DFT results

DFT-PBEsol gives WMo2Si6 (space group C222) (biaxially strained by -4.5% in the (001) plane) an atomic volume of 12.5 A^3/atom.
PET-OMat-S+D3(BJ) (machine-learned potential) gives WSSe (space group P-6m2) an atomic volume of 18.8 A^3/atom.
Stillinger-Weber (force field) predicts that ZnHg3S4 (space group Cm) has an atomic volume of 23.7 A^3/atom.
DFT-PBEsol predicts that ZrSi2CGe2 (space group P3m1) has an atomic volume of 16.3 A^3/atom.